| Formula | Symmetry | Case | Theory | Result |
|---|---|---|---|---|
| AgAlGeO4 | No. 82 | +2.4% biaxial strain parallel to (001) | DFT-HSE06 | calculated bandgap energy 2.45 eV |
| La2GaAl2Pb | No. 187 | - | PET-MAD-S 1.6 (machine-learned potential) | C44 42.22 GPa; isotropic Poisson ratio (VRH) 0.279; longitudinal acoustic velocity (polycrystalline average) 4.195 km s⁻¹; transverse elastic wave velocity in the polycrystal 2.322 km s⁻¹; Debye temperature derived from elastic moduli 260.3 K |
| ordered PbS0.5Se0.5 | - | nanosheet, isotropic in-plane strain of +1.6% | DFT (LDA) | calculated smallest direct gap 1.276 eV |
| Cu2MnSiS3Se | No. 8 | - | PBEsol+SOC | maximum local spin moment 4.176 Bohr magnetons; max. abs. orbital moment on a single atom 0.005 Bohr magnetons |